DFT results

Calculations on a neutral iridium vacancy defect (v_Ir) in SrHfIr2Al (I-4m2) (25-atom cell, from the pure elements) with GAM (remark: doubtful: it includes the strain energy of another functional's geometry) yield an E_form of 2.22 eV.
Calculations on potassium substituting for strontium (K_Sr) in strontium dioxide (Cmcm) (1 in 12) with PBEsol yield a substitution energy of 3.66 eV.